Computed values

TASK predicts that N on Si's site near the interface of SiO2 on Si0.75Ge0.25(001) strained to Si (8.1 Å into the Si0.75Ge0.25 from interface 1) (remark: one site in one model; the same calculation in HSE06 missed its lab check) has a defect transition level (0/-1) above EV of Si0.75Ge0.25 of 0.40 eV.
TASK gives N on Si's site with added H near the interface of pseudomorphic Si0.75Ge0.25 on Si(001) (0.3 Å into the Si0.75Ge0.25 from interface 1) (remark: one site in one model; one charge is only metastable; the passivant doesn't stay bonded at the defect; the same calculation in HSE06 missed its lab check) a defect transition level (+1/0) above EV of Si0.75Ge0.25 of -0.66 eV and a defect transition level (0/-1) above EV of Si0.75Ge0.25 of 1.18 eV.
HISS gives the Ge interstitial near the interface between HfO2/SiO2 and Si0.75Ge0.25(001) strained to Si (2.3 Å into the amorphous SiO2 from interface 4, the lower (001) face of Si0.75Ge0.25 against SiO2, bonded to 3 O at charge +2, bonded to 1 H + 1 O + 1 Si at charge 0) (remark: one site in one model; one charge is only metastable; the defect moves or rebonds away from this site; the same calculation in HSE06 missed its lab check) a defect transition level (+2/0) above EV of Si0.75Ge0.25 of -0.34 eV and a defect transition level (+1/0) above EV of Si0.75Ge0.25 of -0.65 eV.